Calculated properties

skutterudite ThOs$_4$As$_{12}$ by HSE06 => calculated direct gap E$_g$^dir 1.14 eV
MgOs2O6 [P42/mnm] by r2SCAN => calculated direct gap E$_g$^dir 0.40 eV
Rb$_2$LiGdCl$_6$ [Fm-3m] by PBE => calculated direct gap E$_g$^dir 2.81 eV
rock-salt LaN [Fm-3m] by HSE06 => calculated direct gap E$_g$^dir 0.79 eV
PdRhF$_6$ [R-3] by r2SCAN => calculated direct gap E$_g$^dir 0.31 eV
AlOCl [P4$_2$/nmc] by HSE06 => calculated direct gap E$_g$^dir 6.80 eV
monoclinic FeNbO$_4$ [P2/c] by HSE06 => calculated direct gap E$_g$^dir 3.85 eV [experiment: optical gap 2.04 eV (monoclinic, powder, diffuse reflectance)]
AgAsF$_6$ [R-3] by HSE06 => calculated direct gap E$_g$^dir 4.49 eV